Calculated properties

When YTaPb (P4/nmm) is calculated with LDA (VWN), the D(E) averaged from about 0.2 eV below to about 0.2 eV above EF is 0.949 states/eV per atom.
When HgPb3Se2Te2 (Cmmm) (-1.2% biaxial strain in the (010) plane) is calculated with DFT-r2SCAN, the longest Te–neighbour distance in the first coordination sphere is 3.276 Å and the perpendicular strain ε⊥ along the (010) normal is 0.563 %.
We ran DFT-PBEsol on NiRh7Pd2 (C2) (+1.6% biaxial (001) strain at constant perpendicular cell length) and found that its D(E) averaged from about 0.2 eV below to about 0.2 eV above EF is 1.667 states/eV per atom, its spin polarization near the Fermi level is -1.87 %, its maximum local spin moment is 0.428 Bohr magnetons, its strain-induced change in total energy is 13.00 meV per atom and its mean in-plane stress (negative in compression) is 9.123 GPa.
When Hg2Sn2AsSb3 (C2) is calculated with vdW-DF2, the volume per atom is 39 Å³ per atom.